Computed values

amorphous GaZnO_x (Ga/Zn = 1/5), Ga atom (bonded to 4 O at 1.83 to 1.93 Å), melt-quench model no. 1, without defects / r2SCAN with semicore states (remark: such values missed their lab check; a learned potential made the glass; the sign means little, as η is near 1) / gallium-71 quadrupolar coupling C_Q: 15.0 MHz